LDA+U gives calcium silver gallium germanide (CaAg2GaGe) (I4mm) (fixed SrAg2GaGe cell) a density of states within about 0.2 eV of the Fermi energy of 0.404 states/eV per atom.
MS0 predicts that barium silver gallium germanide (BaAg2GaGe) (I4mm) has a density of states within about 0.2 eV of the Fermi energy of 0.411 states/eV per atom.
LDA gives B8 BeTe a density of states within about 0.2 eV of the Fermi energy of 0.160 states/eV per atom and a ⟨vF⟩ of 5.308 10⁵ m/s.
rSCAN predicts that the Hf-W compound HfW (P4/nmm) has a density of states within about 0.2 eV of the Fermi energy of 1.184 states/eV per atom and a ⟨vF⟩ of 3.362 10⁵ m/s.
vdW-DF-cx gives VMg3Se4 (P-43m) a density of states within about 0.2 eV of the Fermi energy of 0.740 states/eV per atom, a spin polarisation of the electronic states near the Fermi level of 100 % and a largest on-site spin moment of 2.352 μB.
r2SCAN gives YPd2Ga (P63/mmc) (at 9 GPa) a density of states within about 0.2 eV of the Fermi energy of 0.495 states/eV per atom.
LAK predicts that PbCaO2S (P4mm) has a density of states within about 0.2 eV of the Fermi energy of 0.173 states/eV per atom.
PBEsol gives gold germanide (AuGe) (P6_3/mmc) a density of states within about 0.2 eV of the Fermi energy of 0.328 states/eV per atom, a ⟨vF⟩ of 10.73 10⁵ m/s, an intraband plasma frequency ωp (isotropic average) of 7.463 eV, an unscreened plasma energy in the basal plane of 7.614 eV, a c-axis Drude plasma frequency of 7.151 eV and a directionally averaged resistivity–mean free path product of 9.908 10⁻¹⁶ Ω m².
LDA (VWN) predicts that cerium iridium silicide (CeIrSi3) (I4mm) (fixed LuIrSi3 cell) has a density of states within about 0.2 eV of the Fermi energy of 1.063 states/eV per atom.
MS-PBEl predicts that ScPt5Si (P4/mmm) has a density of states within about 0.2 eV of the Fermi energy of 0.374 states/eV per atom.
HSE06 predicts that the Sr-Co-Ir-In compound Sr2CoIrIn4 (Amm2) has a density of states within about 0.2 eV of the Fermi energy of 0.517 states/eV per atom.
r2SCAN+D4 gives Hg3Na2KSbP (R3m) a density of states within about 0.2 eV of the Fermi energy of 0.376 states/eV per atom.
PBEsol gives tungsten arsenide (W3As4) (I4/mmm) a density of states within about 0.2 eV of the Fermi energy of 0.556 states/eV per atom.
PBEsol predicts that the Ti-In compound TiIn (P4/mmm) (fixed TiAl cell) has a density of states within about 0.2 eV of the Fermi energy of 0.703 states/eV per atom, a ⟨vF⟩ of 3.960 10⁵ m/s, an intraband plasma frequency ωp (isotropic average) of 4.641 eV, an unscreened plasma energy in the basal plane of 5.037 eV, a c-axis Drude plasma frequency of 3.724 eV and a directionally averaged resistivity–mean free path product of 10.50 10⁻¹⁶ Ω m².
HSE06 predicts that hafnium zirconium silicide (HfZrSi2) (Amm2) (fixed HfZrGa2 cell) has a density of states within about 0.2 eV of the Fermi energy of 0.248 states/eV per atom and a ⟨vF⟩ of 4.965 10⁵ m/s.
LDA gives silver gold sulfide (AgAuS2) (C2/m) (uniaxial strain ε = -1% along [100]) a density of states within about 0.2 eV of the Fermi energy of 0.184 states/eV per atom, a ⟨vF⟩ of 4.797 10⁵ m/s, an E_strain of 0.208 meV/atom and a uniaxial stress (+ tensile, − compressive) of -0.268 GPa.
PBEsol predicts that ZnAu2Al (P63/mmc) (on the lattice of MgAu2Al) has a density of states within about 0.2 eV of the Fermi energy of 0.201 states/eV per atom.
HSE06 gives the Zr-In-Al compound Zr2InAl (P4/mmm) a density of states within about 0.2 eV of the Fermi energy of 0.509 states/eV per atom, a ⟨vF⟩ of 5.190 10⁵ m/s, a VRH shear modulus G of 58.38 GPa, a Young's modulus E in the Hill approximation of 147.3 GPa, a second-order elastic constant C11 of 182.2 GPa and a second-order elastic constant C12 of 67.87 GPa.
PBEsol predicts that RhCu4Al5 (P4/m) has a density of states within about 0.2 eV of the Fermi energy of 0.228 states/eV per atom, a VRH shear modulus G of 64.86 GPa, a Young's modulus E in the Hill approximation of 169.7 GPa, a second-order elastic constant C11 of 239.9 GPa, a second-order elastic constant C12 of 82.33 GPa and a second-order elastic constant C13 of 122.7 GPa.
PBEsol gives the Ag-Cu-Zn-Al compound AgCuZnAl (F-43m) a density of states within about 0.2 eV of the Fermi energy of 0.178 states/eV per atom and a ⟨vF⟩ of 14.50 10⁵ m/s.
WC gives the Mo-W-Ru compound Mo4WRu3 (I4/mmm) (fixed Ta4WRu3 cell) a density of states within about 0.2 eV of the Fermi energy of 1.406 states/eV per atom.
r2SCAN gives Ga3BNSb3 (Cm) a density of states within about 0.2 eV of the Fermi energy of 0.214 states/eV per atom.
r2SCAN predicts that Nb2InC (R3m) has a density of states within about 0.2 eV of the Fermi energy of 0.417 states/eV per atom and a ⟨vF⟩ of 4.619 10⁵ m/s.
r2SCAN+rVV10 predicts that the Ta-Ni-Al compound Ta2NiAl3 (R-3m) has a density of states within about 0.2 eV of the Fermi energy of 0.471 states/eV per atom.
HSE12s predicts that the Mg-Ir-Ni-In compound Mg4IrNiIn2 (P-6m2) has a density of states within about 0.2 eV of the Fermi energy of 0.446 states/eV per atom.
HSE06 predicts that the Ca-Zn-Ga compound Ca3Zn2Ga (P4/mmm) (+1% isotropic strain within the (100) plane) has a density of states within about 0.2 eV of the Fermi energy of 0.492 states/eV per atom, an E_strain of 0.972 meV/atom and an average of the two in-plane principal stresses (tension taken as positive) of 0.523 GPa.
HSE06 predicts that hafnium indium nitride (HfIn3N4) (Pm-3m) (+0.8% isotropic strain within the (110) plane) has a density of states within about 0.2 eV of the Fermi energy of 0.242 states/eV per atom, an E_strain of 1.065 meV/atom and an average of the two in-plane principal stresses (tension taken as positive) of 1.725 GPa.
PBEsol predicts that LaPdZnGe2 (I-4m2) has a density of states within about 0.2 eV of the Fermi energy of 0.249 states/eV per atom, a VRH shear modulus G of 47.21 GPa, a Young's modulus E in the Hill approximation of 123.1 GPa, a second-order elastic constant C11 of 171.8 GPa, a second-order elastic constant C12 of 56.99 GPa and a second-order elastic constant C13 of 78.92 GPa.
HSE06 predicts that tungsten molybdenum silicide (WMoSi) (Pmmn) has a density of states within about 0.2 eV of the Fermi energy of 0.286 states/eV per atom.
HISS gives the Y-Zn-In compound YZnIn2 (P4/mmm) a density of states within about 0.2 eV of the Fermi energy of 0.233 states/eV per atom and a ⟨vF⟩ of 10.72 10⁵ m/s.
optB88-vdW gives the Li-Y-Sn compound LiYSn2 (I4/mmm) a density of states within about 0.2 eV of the Fermi energy of 0.351 states/eV per atom and a ⟨vF⟩ of 6.131 10⁵ m/s.
SCAN gives AlGa2N2Sb (P3m1) a density of states within about 0.2 eV of the Fermi energy of 0.181 states/eV per atom.